Crystal; Space group; System; Theory; Remark; Result
a parallel bilayer of GaSe sliding from AbbA BccB to AbbA CaaC stacking; -; sites lettered from the bottom, anions in capitals; DFT (LDA); the same calculation in r2SCAN+rVV10 missed its lab check; width of a shear domain wall (Frenkel-Kontorova model) 4.24 nm
YCuAs2; P4/nmm; r2SCAN structure; r2SCAN + Boltzmann transport with a constant relaxation time; "this method missed its lab check on Hall coefficients for a constant mean free path; the mean Hall coefficient's sign depends on the scattering that is assumed; so anisotropic that a polycrystal's value can lie far from the mean; numerically unsure, as it hardly conducts in one direction"; "ordinary weak-field Hall coefficient at 295 K (negative if electron-like) (field along a) -8.86 ×10⁻¹⁰ m³/C; ordinary weak-field Hall coefficient at 295 K (negative if electron-like) (field along c) 0.545 ×10⁻¹⁰ m³/C; ordinary weak-field Hall coefficient at 295 K (negative if electron-like) (averaged over directions) -5.73 ×10⁻¹⁰ m³/C"
gaseous CHCF; -; 10 Pa in 100 Pa of N2; unimolecular rate theory on CCSD(T)//PBE0-D3(BJ); "the same calculation in ωB97M-V missed its lab check on main-group rates; faster routes may be missing"; "log10 of an upper bound on the total one-step unimolecular decomposition rate in s⁻¹ (100 °C) -60.5; log10 of an upper bound on the total one-step unimolecular decomposition rate in s⁻¹ (200 °C) -44.9; log10 of an upper bound on the total one-step unimolecular decomposition rate in s⁻¹ (300 °C) -34.8; log10 of an upper bound on the total one-step unimolecular decomposition rate in s⁻¹ (400 °C) -27.8"
In-Ga-Zn oxide (amorphous, 3:1:2 metal atomic ratio); -; "In atom (bonded to 6 O; 3.16 Å from the defect) at interstitial H (charge -1; as H on metal; nearest metals Zn at 1.6 Å, In at 2.1 Å, Zn at 2.6 Å, Zn at 2.7 Å and Zn at 3.1 Å)"; HSE06 on r2SCAN geometries; "such values missed their lab check, which had only other elements; a learned potential made the glass; usually not the lowest form at this charge"; quadrupole coupling C_Q of ¹¹⁵In -375 MHz
C2H4* → CH2CH* + H* on Rh(111) precovered with 4.0 CH/nm²; -; 1.01 nm² cell; RPBE//rev-vdW-DF2; not checked against measurements; reaction energy (each species adsorbed separately) 0.07 eV
Si at the Σ13 (320)[001] symmetric tilt grain boundary in fcc Cu; -; one solute atom per 0.69 nm²; RPBE; only its sign in r2SCAN was checked against measurements; Rice-Wang change in the work of separation per solute atom (negative if embrittling) (solute at its most stable site on either fracture surface) 0.02 eV
bare Ir(111); -; "C atom (in C14H17Ru; bonded to H, 2 C and Ru, and to Ir of the surface) of the adsorbed product of the step Ru(EtCp)2 → C14H17Ru* + H* (Ru(EtCp)2 dissociates at a C-H bond of an ethyl's CH3), coverage 0.98 per nm²"; r2SCAN on r2SCAN+rVV10 geometries; the product may have lower forms; "Bader charge of C (ground state) -0.27 e; Bader charge of C (with the core hole, counting its charge) -1.18 e; adsorbate's gain of Bader electrons with the core hole (which overstates the charge transfer) 0.65"
HexSH adsorbed on Si(100)-(2×1), with one H on each dimer atom; -; coverage 0.85 per nm², intact; HSE06-D3//r2SCAN+rVV10; not checked against measurements; adsorption energy (negative if bound) -0.57 eV